Computed values

Crystal, Case, Method, Remark, Result
bare Cu(111) surface, "tricarbonyl(trimethylenemethane)ruthenium adsorbed on a full inhibitor layer of acetylacetone (enol) (bound by Hacac → C5H7O2* + ½ H2; 2.7 per nm²), less one molecule per cell,, 1.48 nm² supercell", transition-state theory on r2SCAN+rVV10, "not checked against measurements; the inhibitors move aside, over an unknown barrier; with estimated vibrations", Arrhenius desorption activation energy of the intact molecule at 250 °C 1.12 eV; log10 of the pre-exponential factor for molecular desorption in s⁻¹ at 250 °C 17.6; common logarithm of k_des in s⁻¹ for the molecularly adsorbed species leaving intact at 150 °C 4.2; common logarithm of k_des in s⁻¹ for the molecularly adsorbed species leaving intact at 250 °C 6.8; common logarithm of k_des in s⁻¹ for the molecularly adsorbed species leaving intact at 350 °C 8.5
bare Mo(110) surface, "MoO2Cl2 adsorbed on a full inhibitor layer of hexanethiol (bound by HexSH → C6H13* + S* + ½ H2; 2.6 per nm²), less one molecule per cell,, 1.54 nm² supercell", transition-state theory on r2SCAN+rVV10, "not checked against measurements; the inhibitors move aside, over an unknown barrier; with estimated vibrations", Arrhenius desorption activation energy of the intact molecule at 400 °C 4.53 eV; log10 of the pre-exponential factor for molecular desorption in s⁻¹ at 400 °C 18.2; common logarithm of k_des in s⁻¹ for the molecularly adsorbed species leaving intact at 250 °C -25.5; common logarithm of k_des in s⁻¹ for the molecularly adsorbed species leaving intact at 400 °C -15.8; common logarithm of k_des in s⁻¹ for the molecularly adsorbed species leaving intact at 550 °C -9.6
amorphous SiO2 with 4.1 OH per nm², "Hf(NO3)4 adsorbed on a full inhibitor layer of (dimethylamino)trimethylsilane (bound by SiMe3(NMe2) + H* → SiC3H9* + C2H7N; 2.8 per nm²), 1.45 nm² cell", transition-state theory on ωB97M-V//r2SCAN+rVV10, not checked against measurements; one patch of a glass that a learned potential made; the slab has a lower form; with estimated vibrations, Arrhenius desorption activation energy of the intact molecule at 250 °C 0.68 eV; common logarithm of k_des in s⁻¹ for the molecularly adsorbed species leaving intact at 150 °C 9.6; common logarithm of k_des in s⁻¹ for the molecularly adsorbed species leaving intact at 250 °C 11.1; common logarithm of k_des in s⁻¹ for the molecularly adsorbed species leaving intact at 350 °C 12.2
bare Ru(0001) surface, "MoO2Cl2 adsorbed on a full inhibitor layer of acetic acid (bound by AcOH → C2H3O2* + ½ H2; 7.6 per nm²), 1.57 nm² supercell", transition-state theory on r2SCAN+rVV10, "not checked against measurements; the adsorbed precursor is ionized, so this holds only at about one per cell; with estimated vibrations", Arrhenius desorption activation energy of the intact molecule at 400 °C 0.57 eV; log10 of the pre-exponential factor for molecular desorption in s⁻¹ at 400 °C 16.4; common logarithm of k_des in s⁻¹ for the molecularly adsorbed species leaving intact at 250 °C 10.9; common logarithm of k_des in s⁻¹ for the molecularly adsorbed species leaving intact at 400 °C 12.2; common logarithm of k_des in s⁻¹ for the molecularly adsorbed species leaving intact at 550 °C 12.9